At the PBE level, a zinc-for-nickel substitution in CoNiAl3 [R3m] (25% Zn) shows an electronic density of states near the Fermi level (within about 0.4 eV) of 0.712 states/eV per atom, a DOS spin polarization near E_F of -25.66 %, a total spin magnetic moment of the cell of 4.015 μ_B and a largest atomic spin magnetic moment of 1.187 μ_B. According to LDA, FeSe (iron selenide) [P4/nmm] (remark: doubtful: a missing or small moment may come from starting with too little spin, or none) has an electronic density of states near the Fermi level (within about 0.4 eV) of 0.801 states/eV per atom. At the optB86b-vdW level, an aluminum-for-lead substitution in PbCdTe2 [R-3m] (14.3% Al) shows an electronic density of states near the Fermi level (within about 0.4 eV) of 0.177 states/eV per atom. At the PBEsol level, the neutral boron interstitial in VMo3N4 [P-3m1] (32-atom cell) shows an electronic density of states near the Fermi level (within about 0.4 eV) of 0.454 states/eV per atom. According to PBEsol, a neutral copper vacancy in KCu4S3 [P4/mmm] (32-atom cell) has an electronic density of states near the Fermi level (within about 0.4 eV) of 0.552 states/eV per atom. According to WC, Hf2ZrTaSi8 [C222] has an electronic density of states near the Fermi level (within about 0.4 eV) of 0.251 states/eV per atom. According to PBEsol, a neutral Ru-on-Ni antisite in RuNiAl3 [I4mm] (25-atom cell) has an electronic density of states near the Fermi level (within about 0.4 eV) of 0.311 states/eV per atom. According to MS2, the neutral aluminum self-interstitial in NiAs-type aluminum arsenide (72-atom cell) has an electronic density of states near the Fermi level (within about 0.4 eV) of 0.130 states/eV per atom. According to r²SCAN, Mg3Sb2As2P2 [Cmm2] has an electronic density of states near the Fermi level (within about 0.4 eV) of 0.240 states/eV per atom. According to vdW-DF-C09, a molybdenum-for-tungsten substitution in NbWSSe3 [P3m1] (1 in 4) (remark: doubtful) has an electronic density of states near the Fermi level (within about 0.4 eV) of 0.397 states/eV per atom. At the PBE level, a neutral thallium vacancy in Ti6AlTlN2 [Fm-3m] (40-atom cell) (remark: doubtful: the average over energy may be far from the value at the Fermi level itself, and can even change the other way) shows an electronic density of states near the Fermi level (within about 0.4 eV) of 0.949 states/eV per atom. At the r²SCAN level, an arsenic-for-germanium substitution (site 2 of 5) in ordered Sn0.5Ge0.5 [Imm2] (20% As) shows an electronic density of states near the Fermi level (within about 0.4 eV) of 0.259 states/eV per atom.